First-principles data

formula, space group, case, method, remark, energy per 15-atom cell relative to the spin state with moments of up to 0.29 μB summing to 1.11 μB [eV]
Os2Al3, "I4/mmm, No. 139", "free-standing 0.77 nm diameter [110] nanowire, one 15-atom Al9Os6 unit per period, alternative magnetic configuration with atomic moments totaling 2.35 μB, the largest 0.4 μB", r2SCAN, "magnetic here, unlike the bulk, perhaps spuriously", 0.005